Simulation summary

Formula  System  Method  Remark  Result
reaction Ni(CH2CHCH2)(Cp)* → Ni(CH2CHCH)(Cp)* + H* on Al/Ni-terminated NiAl(110) precovered with 2.1 CH2CHCH2 per nm²  0.94 nm² surface supercell  harmonic transition-state theory on optB88-vdW//rev-vdW-DF2  the same calculation in rev-vdW-DF2 missed its lab check on clean surfaces' barriers; may be too fast, as any rise to the separated fragments isn't counted  log10 k_fwd (s⁻¹) at 200 °C -1.1; log10 k_fwd (s⁻¹) at 300 °C 1.3; log10 k_fwd (s⁻¹) at 400 °C 3.1; log10 γ (reaction probability per gas-phase collision with the surface, no blocking by the layer, 300 °C) -8.5
O-transfer step from adsorbed CNC(CH3)NCHO to the Ir(111) surface, CNC(CH3)NCHO* → CHNC(CH3)NC* + O*  -  harmonic transition-state theory on optB88-vdW//rev-vdW-DF2  the same calculation in rev-vdW-DF2 missed its lab check on barriers  log10 k_fwd (s⁻¹) at 200 °C 2.0; log10 k_fwd (s⁻¹) at 300 °C 3.9; log10 k_fwd (s⁻¹) at 400 °C 5.2; log10 k_b (s⁻¹ per site, unit coverages) at 300 °C 5.2
H-transfer step from adsorbed CCHCHCHC(C)CHC to the Ru(0001) surface, CCHCHCHC(C)CHC* → CCHC(C)CHCHCC* + H*  -  harmonic transition-state theory on r²SCAN+rVV10//rev-vdW-DF2  the same calculation in rev-vdW-DF2 missed its lab check on barriers  log10 k_fwd (s⁻¹) at 200 °C -0.3; log10 k_fwd (s⁻¹) at 300 °C 2.1; log10 k_fwd (s⁻¹) at 400 °C 3.9; log10 k_b (s⁻¹ per site, unit coverages) at 300 °C 1.8
elementary step Si2H6* → SiH3SiH2* + H* on NiSi(111) (Ni/Si termination, Si precoverage 2.6 nm⁻²)  1.16 nm² surface supercell  harmonic transition-state theory on rev-vdW-DF2  this method missed its lab check on clean surfaces' barriers  log10 k_fwd (s⁻¹) at 200 °C 9.3; log10 k_fwd (s⁻¹) at 300 °C 9.6; log10 k_fwd (s⁻¹) at 400 °C 9.9; log10 k_b (s⁻¹ per site, unit coverages) at 300 °C 3.7; reactive sticking coefficient at 300 °C (log10) -2.3